DFT results

[RPBE ΔSCF on r2SCAN+rVV10 geometries] adsorbate-free Co(0001), surface Co atom (bonded to 9 Co, and to Cl and Mo of the adsorbate; 0.1 Å above the adsorbate-free surface's top heavy atom) beside the adsorbed product of the step MoCl4* → MoCl3* + Cl* (earlier: MoCl5 dissociates at its bond to Cl), θ = 1.19 nm⁻² (remark: its lab check passed, but had no case like this; the product may have lower forms; about the mean of a spin-split line): cobalt 2p3/2 core-electron binding energy shift (ΔCEBE) from the same level in the substrate = -0.19 eV